Computed values

Q: What does RPBE give for a HoAl2Si2(10-11) slab (P-3m1)?
A: The ΔE_H (RPBE) is -0.41 eV, the RPBE-calculated adsorption energy E_ads for CH3 is -0.08 eV and the E_ads(H) − E_ads(CH3) (RPBE) is -0.32 eV.

Q: What does RPBE give for a Fe3Ir5(221) slab (Cmmm)?
A: The ΔE_H (RPBE) is -0.43 eV, the RPBE-calculated adsorption energy E_ads for CO is -1.954 eV and the E_ads(H) − E_ads(CO) (RPBE) is 1.52 eV.

Task: estimate the RPBE result for a Tb2Ni2Zn(001) slab (Immm).
Answer: ΔE_H (RPBE) -0.32 eV

Task: estimate the RPBE result for a Pd4B(100) slab (C2/c).
Answer: ΔE_H (RPBE) -0.35 eV